DFT results

ordered Ta0.25Nb0.75O2 (space group Pmmm), biaxially strained by +1% in the (010) plane; PBE; longest distance from O to its first shell of neighbours: 2.114 Å; strain normal to the (010) plane: -0.442 %
ordered Zr0.5Ti0.5O2 (space group Pmn2_1), biaxially strained by +2% in the (001) plane; PBEsol; longest distance from O to its first shell of neighbours: 2.071 Å; strain normal to the (001) plane: -3.213 %
HfO6SiSn (space group P2), under uniaxial strain of -3% in the [010] direction; LDA; longest distance from O to its first shell of neighbours: 1.916 Å; mean transverse strain: 1.355 %
ordered Ge0.5Si0.5O2 (space group Cmmm), biaxially strained by -1.5% in the (001) plane; PBE; longest distance from O to its first shell of neighbours: 1.917 Å; strain normal to the (001) plane: 0.908 %
CrO4W (space group Cmmm); PBE; longest distance from O to its first shell of neighbours: 2.017 Å
ZnSiO3 (space group Imm2), +2.4% biaxial strain in the (100) plane; PBEsol; longest distance from O to its first shell of neighbours: 2.041 Å; strain normal to the (100) plane: -1.048 %
AuO2 (space group Cmcm); PBE+D3(BJ); longest distance from O to its first shell of neighbours: 1.988 Å
thortveitite-type zinc pyrovanadate, P = 6 GPa; PBE; longest distance from O to its first shell of neighbours: 1.757 Å; change in volume: -8.400 %
niobium(V) oxide (space group Pmmn); PBE; longest distance from O to its first shell of neighbours: 2.224 Å
γ-yttrium pyrosilicate (space group P2_1/c), biaxially strained by -2.25% in the (001) plane; PBEsol; longest distance from O to its first shell of neighbours: 1.642 Å; strain normal to the (001) plane: 2.368 %
PbSnO2 (space group Cmc21); rVV10; longest distance from O to its first shell of neighbours: 2.536 Å
BaLa2ZrO6 (space group P21/c), -1% uniaxial strain along [010]; PBEsol; longest distance from O to its first shell of neighbours: 2.547 Å; mean transverse strain: 0.484 %